First-principles data

Within r2SCAN+rVV10, the etch step (*Si)GeH2(OH) + H(g) → *Si• + GeH3(OH)(g) (H• breaking the last Ge-Si back bond, from the Ge side) on (111)-oriented silicon in which every top surface atom carries one H atom (in-plane cell area of 1.15 nm²) (remark: not checked against measurements) is found to have a ΔE_ads prior to reaction (< 0 when bound) of -0.10 eV, an E(separated products) − E(separated reactants) of -0.79 eV, a reaction energy from separated reactants to adsorbed products of -1.06 eV and a desorption energy E_des of the volatile product of 0.26 eV. Within ωB97M-V//r2SCAN+rVV10, the reaction O-Cu(hfac)* + HCOOH → O-Cu(O2CH)* + Hhfac (co-reactant's ligand exchange; following O-H* + Cu(hfac)2 → O-Cu(hfac)* + Hhfac; the grafted Cu is bonded to one O of the surface) on α-cristobalite SiO2(101) terminated by 4.9 non-geminal single silanol groups per nm² (surface supercell of 1.63 nm²) (remark: not checked against measurements) is found to have an adsorption energy of the reactant before it reacts (negative values mean binding) of -1.20 eV, an energy of reaction between isolated reactants and isolated products of 0.89 eV, a reaction energy from separated reactants to separated products, best site found of 0.44 eV, a reaction energy from separated reactants to adsorbed products, before desorption of -0.24 eV and a desorption energy E_des (gaseous product) of 1.12 eV. Within rev-vdW-DF2//r2SCAN+rVV10, the ligand transfer F* + TiCl4 → Cl* + TiFCl3, which hands Cl to a top Al atom (originally bonded to 3 O and 3 F; already with 1 Cl in place of as many F) on fluorinated α-Al2O3(0001), with 15.3 F per nm² (1.37 nm² cell) (remark: not checked against measurements) is found to have a ΔE_ads before reaction (negative if bound) of -0.31 eV and a ΔE_r between separated reactants and separated products, surface in its lowest-lying structure found of 1.07 eV. Within HSE06-D3(BJ)//r2SCAN+rVV10, the etch step (*Ge)(*GeH)2GeBr + H2O(g) → (*Ge)(*GeH)GeBr(OH) + *GeH2 (H2O breaking the Ge-Ge chain bond) on Ge(110), with one H on each top Ge atom (1.36 nm² cell) (remark: not checked against measurements) is found to have a ΔE_ads prior to reaction (< 0 when bound) of -0.21 eV and a reaction energy from separated reactants to product of 1.43 eV. Within r2SCAN+rVV10, the etch step (*N)2(*NH)Si(NH2) + HCl(g) → (*N)2(*NH)SiCl + NH3(g) (HCl replacing NH2) on amorphous Si3N4 with 4.3 NH2 and 4.3 NH per nm² (at the Si that starts bonded to N at 1.71, N at 1.71, N at 1.81 and N at 1.85 Å, whose 1.71 Å bond breaks, 1.16 nm² cell) (remark: not checked against measurements; a proton is already shared or passed in the adsorbed state; one patch of a glass that a learned potential made; one site of one small amorphous model; the surface is metastable, as it has a lower form) is found to have a ΔE_ads prior to reaction (< 0 when bound) of -1.19 eV.